InGaZnO4 (R3m) with [W_Ga] = 7.7×10²⁰ cm⁻³ (6.25% of all Ga sites), crystal with Ga and Zn in separate layers, periodic array of neutral dopants, at the undoped r2SCAN lattice, a competing form, site symmetry m by r²SCAN (remark: not checked against measurements) => E_rel vs. the preferred configuration of 3m site symmetry 0.04 eV, average bond length around W 1.980 Å, shortest W nearest-neighbor distance 1.843 Å, longest bond length around W 2.025 Å, W off-center displacement 0.28 Å, total spin moment per impurity 1.89 μ_B